Calculated properties

crystal  symmetry  case  theory  remark  result
alpha-arsenic(III) selenide  -  Cd_As center, Wyckoff 4e, CN = 3 (Se), ⟨d⟩ = 2.42 Å, best-case growth for incorporation, μ − μ(element) = -1.45 eV for Cd and -0.34 eV for As  r2SCAN+rVV10 with HSE06 band edges  not checked against measurements  formation energy with Fermi level at valence band top (charge +3) 0.51 eV; formation energy with Fermi level at valence band top (charge +2) 0.88 eV; formation energy with Fermi level at valence band top (charge +1) 0.79 eV; formation energy with Fermi level at valence band top (charge -1) 1.94 eV; formation energy with Fermi level in mid gap 0.94 eV
amorphous oxide with a metal composition of In:Ga:Zn = 1:3:2  -  metal with a share of the trapped electrons at an O vacancy holding one H (charge -1; with two electrons trapped on metals)  HSE06 on r2SCAN geometries  such values missed their lab check; a learned potential made the glass; some sites may ionize in a larger cell; some sites include a lasting rearrangement of the glass; most sites are probably less stable than at charge +1  size of the quadrupole coupling C_Q of ⁶⁷Zn (mean over 11 sites where that is Zn) 24.7 MHz; size of the quadrupole coupling C_Q of ⁶⁷Zn (lowest of 11 sites where that is Zn) 13.1 MHz; size of the quadrupole coupling C_Q of ⁶⁷Zn (highest of 11 sites where that is Zn) 45.9 MHz; scatter (1σ) of the size of the quadrupole coupling C_Q of ⁶⁷Zn (over 11 sites where that is Zn) 13.5 MHz; size of the quadrupole coupling C_Q of ⁶⁷Zn (mean over the 3 sites where it's bonded to 2 O) 44.7 MHz; size of the quadrupole coupling C_Q of ⁶⁷Zn (mean over the 8 sites where it's bonded to 3 O) 17.2 MHz
missing Si atom near the Al2O3/4H-SiC(0001) interface  -  4H-SiC(0001) Si face against Al2O3, interface 1, 3.3 Å into the 4H-SiC, 4 C nearest neighbours  r2SCAN  one site in one model; a metastable level in HSE06; the defect moves or rebonds away from this site; the same calculation in HSE06 missed its lab check  transition level above valence band of 4H-SiC (+1/0) 1.71 eV; transition level above valence band of 4H-SiC (0/-1) 1.21 eV
gaseous Ni(PMe3)  -  name: (trimethylphosphine)nickel  binary-encounter-Bethe (BEB) theory on G0W0 levels//ωB97X-D3(BJ)  not checked against measurements; a ground state's spin is unsure  total electron-impact ionization cross section at 50 eV 19.9 Å²; total electron-impact ionization cross section at 70 eV 21.0 Å²; total electron-impact ionization cross section at 100 eV 20.6 Å²; total electron-impact ionization cross section at 200 eV 17.2 Å²; total electron-impact ionization cross section at 500 eV 10.8 Å²; total electron-impact ionization cross section at 1000 eV 6.80 Å²
α-cristobalite SiO2(101) with 4.9 single silanols per nm²  -  reaction O-BEt2* + NH3 → O-BEt(NH2)* + C2H6 (co-reactant's ligand exchange; following O-H* + BEt3 → O-BEt2* + C2H6; the grafted B is bonded to one O of the surface), 1.63 nm² cell  HSE06-D3(BJ)//r2SCAN+rVV10  not checked against measurements  adsorption energy before reaction (negative if bound) -0.89 eV; reaction energy (from the separated reactants to the separated products) -1.22 eV; reaction energy (from the separated reactants to the separated products, at the best site found) -1.30 eV; reaction energy (from the separated reactants to the adsorbed products, before desorption) -1.19 eV; desorption energy of the gaseous product -0.04 eV
interfacial O vacancy in La-doped HfO2/SiO2 on Si(001)  -  1.8 Å into the amorphous HfO2 from interface 2, the first interface of SiO2 with HfO2, total charge 0, reaction: among the atoms of the O vacancy + H2, a step that breaks La-H, Hf-H and Hf-H and forms La-H, Hf-H and Hf-H  r2SCAN+rVV10  one path at one site in one model; not checked against measurements  reaction energy (final less initial state) 0.00 eV
CoCp2 adsorbed on aminated monoclinic HfO2(001), with 3.8 bridging NH2 and 3.8 bridging OH per nm²  -  adsorbed without dissociation, 0.95/nm²  r2SCAN+rVV10  the surface is metastable, as it has a lower form  deformation energy of the surface 0.02 eV; deformation energy of the adsorbate 0.01 eV; interaction energy of the deformed adsorbate and surface -0.70 eV; nonlocal dispersion term of the adsorption energy -0.49 eV
amorphous Al2O3 film on a monolayer of MoS2  -  Al atom (bonded to 3 O at 1.68 to 1.81 Å and 1 S at 2.41 Å; bonded to the added S; 2.0 Å into the amorphous Al2O3 from the interface) at S on O's site (charge +2; 0.6 Å into the amorphous Al2O3 from the interface) in a stack  r2SCAN ΔSCF on HSE06+D3(BJ) geometries  atoms' shifts narrowly missed their lab check; one small model of the interface; includes a wider rearrangement of the stack; atoms move off their sites; the frozen core made Al's shifts 12% off in test molecules  core-level Al 2p binding-energy shift (relative to the same atom without the defect) 0.93 eV
boron nitride  -  N primary knock-on atom (PKA), hexagonal BN structure, atom with 3 B neighbours, 192 atoms at 0 K, lattice from r2SCAN+rVV10, recoil direction [1 -0.27 -0.73 -0.74] (64° from a bond), passing 0.7 Å from the B atom 4.0 Å along the path, one run with a 29.7 eV recoil  r2SCAN molecular dynamics  -  distance of the struck atom from its site (at 26.34 fs) 3.14 Å; distance of the struck atom from its site (at 40.08 fs) 2.75 Å; distance of the struck atom from its site (at 58.44 fs) 2.75 Å; distance of the struck atom from its site (at 87.14 fs) 2.78 Å; distance of the struck atom from its site (at 130.48 fs) 2.70 Å; distance of the struck atom from its site (at 195.22 fs) 2.44 Å
the reaction CHCCHCC* → CCCHCC* + H* on Al/Co-terminated CoAl(110) precovered with 3.3 I per nm²  -  0.91 nm² cell  rev-vdW-DF2  the barrier may be too high, as the path starts above the reactants' lowest state  C-H distance in the transition state (breaking bond) 1.52 Å; magnitude of the transition state's imaginary frequency (rigid slab) 673 cm-1; net Bader charge on the adsorbate in the transition state -1.81 e; zero-point correction to the forward barrier -0.14 eV
N2O* dissociation to NO* + N* on O/Mo(110) with 10.7 O atoms/nm²  -  in-plane cell area 1.12 nm²  rev-vdW-DF2  not checked against measurements; the layer rearranges into a higher form than its reference, and a lower one may exist; an adsorbed state may be short-lived; it may split as it lands; the layer has a lower arrangement that the search missed  reaction energy (each species adsorbed separately) -2.37 eV
amorphous indium zinc oxide with an atomic In:Zn ratio of 5:1  -  In atom (bonded to 6 O at 2.15 to 2.33 Å), defect-free, melt-quenched sample 6  LAK on r2SCAN geometries  such values missed their lab check, which had only other elements; a learned potential made the glass  quadrupole coupling C_Q of ¹¹⁵In 90 MHz
ligand dissociation Ti(CH3CH(CH2)O)* → Ti* + CH3CH(CH2)O* on the mixed Si/Ti-terminated (0001) face of Ti5Si3  -  -  rev-vdW-DF2  this method puts whole depositions too far uphill; the program warned about an electronic state  reaction energy (each species adsorbed separately) 0.41 eV
MgO  Fm-3m  B on Mg's site next to a vacancy of O, charge +2, spin 1/2, about Cs symmetry, nucleus: O with 6 Mg at 2.07 to 2.15 Å, 3.69 Å from the atom with the most spin  r2SCAN on HSE06 geometries  -  quadrupole coupling eQVzz/h of ¹⁷O -0.57 MHz; net spin on the atom (in its Voronoi cell) 0.020 electrons
β-Si3N4(0001) (NH2: 6.0 nm⁻², NH: 6.0 nm⁻²)  -  band of the N-H stretch of weakly hydrogen-bonded NH bonded to two Si (one mode per cell) at the reacting site before the step N-H* + N-HfCl3* → (N)2HfCl2* + HCl (earlier: HfCl4 binds at N-H and loses Cl as HCl), in-plane cell area of 1.5 nm²  PBEsol  not checked against measurements; rough, from few k-points  infrared intensity (per cell, summed over both in-plane directions) 85 km/mol
(001)-oriented polar orthorhombic Hf0.5Zr0.5O2 (space group Pca2_1) between short-circuited (110)-oriented tungsten electrodes  -  8 cation planes thick, ordered alloy, bcc W strained to fit the film, single domain, polarization counted from cubic fluorite, with Si in place of all the outermost cations at its top interface, polarized toward the top interface  TASK on r2SCAN+rVV10 geometries  not checked against measurements  out-of-plane electric field in the film (negative if it opposes the polarization) -1.0 MV/cm